DFT results

formula  symmetry  case  method  computed band gap E$_{g}$ [eV]
ordered Hg$_{0.8}$Cd$_{0.2}$Se$_{0.2}$Te$_{0.8}$  I-4, #82  using the Hg$_{4}$ZnSeTe$_{4}$ cell parameters  rev-vdW-DF2  0.00
AgCl$_{6}$CsKSb  F-43m, #216  -  optB88-vdW  1.33
GaIn$_{5}$N$_{6}$  P3m1, #156  -  DFT-HSE06  0.86
Ag$_{2}$Al$_{3}$Ni  P4/mmm, #123  (001)-plane biaxial strain: +1.5%  WC  0.00
As$_{3}$BGa$_{2}$  P3m1, #156  -  PBE+D3  0.00
Nb2TiVO8  Cm  -  DFT-HSE06  0.00
AsSiV$_{6}$  Pm-3, #200  -1.5% strain along the [001] axis, no transverse cell relaxation  DFT-PBE  0.00
LuScSi2O7  C2  C2 order with 100% unlike pairs  mBJ  5.96
trigonal SnReSe4  P3m1  at 0.5 GPa  rev-vdW-DF2  0.00
MgPbS$_{3}$Zn  Imm2, #44  -  PBE0@PBE  1.96
ordered Ge$_{0.375}$Si$_{0.625}$  P3m1, #156  -  DFT (LDA)  0.25
ordered Ga$_{0.5}$Al$_{0.5}$N  P3m1, #156  (0001)-plane biaxial strain: +2.4%  HSE06@PBE  3.41